Computed values

Formula, Space group, Method, Remark, Result
PdPt3, #139, AM05, -, V/N 14.8 Å³ per atom
Pt3PdHf4Ge4, #215, DD-r2SCANH, -, theoretical energy gap 1.25 eV
Li2MgHgF6, R3, r2SCAN, -, theoretical lowest direct bandgap 3.679 eV
Pd8B3C, #89, HSE06, without LO-TO splitting, maximum zone-center phonon frequency (no LO-TO splitting) 407 cm^-1
AlInCdTe4, #82, PBEsol, -, formation energy per atom -0.36 eV atom⁻¹
Cu3Rh2, #139, optB88-vdW, -, DOS near E_F (about ±0.2 eV) 1.289 states/eV per atom; degree of spin polarisation around E_F -13.62 %; maximum local spin moment 0.310 μ_B
LaAuPdGe2, I-4m2, MACE-MPA-0 (machine-learned potential), -, shear modulus (VRH average) 31.93 GPa; E_Hill 85.67 GPa; elastic constant C11 134.5 GPa; elastic constant C12 48.35 GPa; elastic constant C13 81.00 GPa; elastic constant C33 128.0 GPa
AlInPAs, #25, PET-OMAD-S (machine-learned potential), -, V/N 24.0 Å³ per atom